{"formula": "GaInO4Zn", "sg": "#10", "case": "P replacing O (P_O), Ga and Zn ordered in rows, charge 0, spin 1/2, on the O site with 2 Ga and 2 Zn at a mean 2.03 Å, about Cs symmetry, nucleus: O with 1 Ga at 1.84 Å and 2 Zn at 1.95 to 1.98 Å, 2.87 Å from the atom with the most spin, mean of 2 alike", "xc": "HSE", "remark": "this charge is never the stable one", "isotropic ¹⁷O hyperfine constant A_iso [MHz]": -48.8, "anisotropic ¹⁷O hyperfine coupling constant b (A∥ = a + 2b) [MHz]": -12.2, "¹⁷O quadrupolar coupling constant CQ [MHz]": 4.68, "EFG asymmetry (Vxx − Vyy)/Vzz": 0.50, "Voronoi spin population of the atom [electrons]": 0.075, "integrated s spin density inside the atomic PAW sphere [electrons]": 0.006}